DFT results

HfNbVTiO8 (space group Pmmm) by MACE-MPA-0 (machine-learned potential) (remark: doubtful: the cell and its end members may not have kept one structure) => mixing energy relative to HfNb2TiO8 and HfV2TiO8 in the Pmmm structure -71.84 meV per atom